Simulation summary

When the point defect N_P in zuktamrurite (FeP2) is calculated with r2SCAN with HSE06 band edges, the ZPL of the conduction-band-to-defect transition (initial charge state +1) is 0.87 eV, the relaxation energy E_rel (electron capture, initial charge +1) is 0.22 eV, the avg. phonon energy (e⁻ capture at q = +1) is 47 meV, the lower bound on the Huang–Rhys factor S for electron capture in charge state +1 is 4.8, the classical CC-diagram barrier to nonradiative electron trapping by a defect of charge +1 is 0.47 eV and the emission peak energy for radiative electron capture in charge state +1 is 0.65 eV.

We ran r2SCAN with HSE06 band edges on the point defect In_i in Y3InO6 (R-3) (growth conditions giving the lowest defect formation energy) and found that its ΔEf(q = +3) with the Fermi energy at the VBM is -4.95 eV, its ΔEf(q = +2) with the Fermi energy at the VBM is -1.37 eV, its ΔEf(q = +1) with the Fermi energy at the VBM is 1.67 eV, its ΔEf(q = 0) with the Fermi energy at the VBM is 5.39 eV, its ΔEf(q = -1) with the Fermi energy at the VBM is 8.85 eV and its ΔEf(q = -2) with the Fermi energy at the VBM is 13.04 eV.

We ran DFT-r2SCAN on a neutral V vacancy in V7S8 (P-1) (site 1a at 0 0 0, V-rich) and found that its ΔEf without atomic relaxation is 1.98 eV and its change in total magnetic moment is -3.6 μB.

We ran r2SCAN+U+rVV10 on the (01-1) MnSeO4·5H2O surface (P-1) (terminated by H (out of OH2) over H, O, OH (out of O2H), H, O (out of O2H), O, SeH2, OH (out of OH2) and H, from the bulk band edges) and found that its conduction band minimum below the vacuum level is 2.85 eV.